formula & symmetry & system & method & remark & total (electronic + ionic) dielectric constant \\
\hline
AuO$_6$ScSr$_2$ & Fm$\bar{3}$m & in the Ba$_2$ScAuO$_6$ lattice & r²SCAN+D3(BJ) & - & 44.6 \\
CaH$_6$IrLi & F$\bar{4}$3m & - & DFT-LDA & - & 11.1 \\
Cl$_2$INZn$_3$ & Pm & - & r²SCAN & - & 7.8 \\
AuCs$_3$K$_2$Sb$_2$ & R$\bar{3}$m & - & r²SCAN & - & 12.0 \\
AgClSSr & P4/nmm & uniaxial [001] strain of +2.4% & r²SCAN & - & 37.4 \\
IInO$_6$Ra & P312 & - & GAM & - & 9.6 \\
BeHg2MgTe4 & I-4 & - & GGA-PBEsol & doubtful & 14.9 \\
delafossite CuGaO2 & R-3m & at 2.5 GPa & r²SCAN & - & 9.7 \\